First-principles data

TASK gives a near-interface Ga vacancy, SiO2 on the polar faces of GaN (3.3 Å deep in GaN from interface 1, the Ga-polar (0001) face of GaN in contact with SiO2, 4-fold N coordinated) (remark: one site in one model; one charge is only metastable; a broken-symmetry spin state; the same calculation in HSE06 missed its lab check) a transition level above valence band of GaN (+1/0) of -0.09 eV. HISS predicts that Si on Ga's site with added H near the interface of Si3N4 on the polar faces of GaN (5.9 Å from the Si3N4/Ga-face GaN(0001) interface (interface 1), on the GaN side) (remark: one site in one model; the passivant doesn't stay bonded at the defect; the same calculation in HSE06 missed its lab check) has a transition level above valence band of GaN (+2/0) of 2.88 eV. DFT (r2SCAN) predicts that Al2SiO5/GaN(0001) interface with a nearby nitrogen vacancy (3.5 Å deep in GaN from interface 2, the N-polar (000-1) face of GaN in contact with Al2SiO5, 4-fold Ga coordinated) (remark: one site in one model; not converged with the cell's size; an unsure charge correction; the same calculation in HSE06 missed its lab check) has a transition level above valence band of GaN (+3/+1) of 0.75 eV.